- clean Si(001)-(2×1), reaction GeH3CH3(g) → GeH2CH3* + H* (dissociative adsorption) at neighbouring atoms of two dimers in one row (bare Si and bare Si), lateral cell area of 2.36 nm²: HSE06-D3(BJ)//r²SCAN+rVV10 (remark: not checked against measurements) E_ads of the unreacted molecule (negative = bound) -0.75 eV, ΔE_rxn from the separated reactants to the product, at the most favourable site found -2.33 eV